DFT results

Task: estimate the DD-PBE0 result for interstitial hydrogen in amorphous indium gallium zinc oxide (In:Ga:Zn = 1:4:1) (remark: a learned potential made the glass; not checked against measurements; in r2SCAN it would probably ionise first at some sites).
Answer: site-to-site variation (standard deviation) of the lowest single-step migration energy, H moving among metals at charge -1 0.40 eV

Q: What does HSE06 (relaxed in HSE06) give for interstitial hydrogen in amorphous indium gallium zinc oxide (In:Ga:Zn = 2:1:3) (remark: a learned potential made the glass; not checked against measurements; in r2SCAN it would probably ionise first at some sites)?
A: The site-to-site variation (standard deviation) of the lowest single-step migration energy, H moving among metals at charge -1 is 0.26 eV.